Computed values

With HSE06, we obtain for NaAlTe2 (C2) a computed E_g (direct) of 2.83 eV and a bandgap calculated with spin–orbit coupling (SOC) of 2.62 eV.